Calculated properties

r2SCAN on r2SCAN+rVV10 geometries gives a C atom (bonded to 2 H, O and C) of intact adsorbed EtOH on GaAs(110) (clean surface) (adsorbed at a surface density of 0.74 × 10¹⁴ per cm²) a ground-state Bader charge of C of 0.45 e. PBEsol ΔSCF on r2SCAN+rVV10 geometries gives a Si atom (in H5NSi3; bonded to H and N, and to 3 Co of the surface) of reacted trisilylamine (split into H8NSi3 (on Co) and H (on Co)) on clean Co(0001) (adsorbed at a surface density of 1.19 × 10¹⁴ per cm²) (remark: not checked against measurements; other products may be lower) a chemical shift of the silicon 2p3/2 binding energy relative to silicon bound to 3 H and N in SiH3(NSi2H6) vapour, after adding the work function that the surface has before adsorption of -1.61 eV.